DFT results

When Ni on the Bi site (Ni_Bi) in tetragonal zircon BiVO4 (1 in 8) is calculated with RS-DDH, the calculated energy of the lowest unoccupied state relative to the highest occupied state is 1.524 eV, the total spin moment ms of the cell is 3 Bohr magnetons and the largest single-site spin moment (m_max) is 2.065 Bohr magnetons.
We ran r2SCAN on the (001) surface of BaIrP (Cmce) (7.7 Å film) and found that its nearest-neighbor distance averaged over all atoms is 2.564 Å, its z_max − z_min of the slab's atomic positions is 6.449 Å and its smallest interatomic separation is 2.163 Å.
When the (100) surface of BaAu2GaAl (I-4m2) (8.9 Å film) is calculated with PBEsol, the electron work function is 3.5 eV.
When Nb on the Mo site (NbMo) in cubic Ba2MoCrO6 (Fm-3m, cubic) (1 in 4) is calculated with HSE06 (remark: doubtful), the total spin moment ms of the cell is 9 Bohr magnetons and the largest single-site spin moment (m_max) is 2.807 Bohr magnetons.
When a neutral vacancy on the Rh sublattice (VRh) in orthorhombic Mo2RhNi (Pmmm, orthorhombic) (32-atom cell) is calculated with r2SCAN+rVV10, the density of states within about 0.4 eV of the Fermi energy is 0.805 states/eV per atom.
When a sheet of HfZr2TiTe8 (P2/m) (1 layer) is calculated with HSE06+D3(BJ), the calculated band-gap energy is 0.0 eV.
When the (010) surface plane of monoclinic CdPbAsP (Cc, monoclinic) (8.6 Å film) is calculated with PET-OMat-S (machine-learned potential), the surface energy per unit area is 0.4 J m-2.
When rhombohedral Sr2PtNiO6 (R-3, rhombohedral) is calculated with r2SCAN, the average volume per atom is 12 Å³ per atom.
We ran PET-OMat-S (machine-learned potential) on Na on the Zr site (NaZr) (site 1 of 3) in trigonal HfZr3Sn2N2 (P3m1, trigonal) (1 in 12) and found that its ΔE_sub is 1.8 eV.
We ran HSE06 on neutral interstitial Pd (Pd_i) in tetragonal Y2PdAu3Ga4 (P-4m2, tetragonal) (30-atom cell) and found that its density of states within about 0.4 eV of the Fermi energy is 0.367 states/eV per atom.
We ran SevenNet-0 (machine-learned potential) on orthorhombic Sr2Pd2Au2As2BiSb (Imma, orthorhombic) and found that its enthalpy of formation is -0.6 eV/atom.
We ran HISS on the (100) surface plane of tetragonal Au4GaSnSb2 (I4/mmm, tetragonal) (8.4 Å film) and found that its calculated band-gap energy is 0.0 eV.
When monoclinic NbCrB8 (C2/m, monoclinic) is calculated with SOGGA11, the calculated band-gap energy is 0.0 eV.
We ran PBEsol on a neutral In vacancy (6-fold site) in Ba3Mg2In7 (C2/m) (36-atom cell, from the pure elements) and found that its ΔEf is 1.3 eV.
When vanadium on the Ti site in a sheet of HfTi2Te6 (1 in 8) is calculated with PBEsol, the electron work function is 4.9 eV.
We ran r2SCAN on a neutral vacancy on the Zr sublattice (VZr) (site 2 of 2) in tetragonal ordered Zr0.8Ti0.2In (P4/mmm, tetragonal) (40-atom cell) and found that its average displacement of first-nearest-neighbor atoms away from the defect site is -0.046 Å and its largest displacement of a host atom is 0.092 Å.
We ran PBEsol on the (010) surface of Mg5CdS6 (C2/m) (11.1 Å film) and found that its electron affinity is 3.5 eV.
We ran r2SCAN+D4 on S on the O site (SO) (site 3 of 4) in monoclinic BaGa4O7 (C2/c, monoclinic) (1 in 14) (remark: doubtful: it includes the strain energy of another functional's geometry) and found that its ΔE_sub is 2.1 eV.
We ran HSE06 on a neutral Pd vacancy (12-fold site) in Pd6Sn2Te (P-62m) (27-atom cell, from the pure elements) (remark: doubtful: it includes the strain energy of another functional's geometry) and found that its ΔEf is 1.1 eV.
When monoclinic MgSn4Se5 (C2/m, monoclinic) is calculated with optB88-vdW, the density of states within about 0.4 eV of the Fermi energy is 0.055 states/eV per atom.
We ran LDA on In on the Sn site (InSn) in trigonal TiSnTaSe6 (P3m1, trigonal) (1 in 4) (remark: doubtful: it includes the strain energy of another functional's geometry) and found that its ΔE_sub is 0.0 eV.
We ran r2SCAN on tetragonal PdCu4 (I4/m, tetragonal) and found that its density of states within about 0.4 eV of the Fermi energy is 0.311 states/eV per atom.
We ran r2SCAN on monoclinic H6InGaN2F6 (Cm, monoclinic) and found that its D_calc is 3.498 g/cm^3, its nearest-neighbor distance averaged over all atoms is 1.471 Å, its cell parameter a is 9.731 Å, its length of lattice vector b is 5.693 Å, its c-axis lattice parameter is 5.700 Å and its conventional unit cell angle β is 90.64 deg.
We ran r2SCAN on Sc substituting for Zn in chalcopyrite ZnSnP2 (I-42d) (1 in 10) and found that its cell parameter a is 5.688 Å, its c-axis lattice parameter is 11.38 Å, its mean dopant-site bond length (CN = 4) is 2.542 Å and its change in average atomic volume is 1.850 %.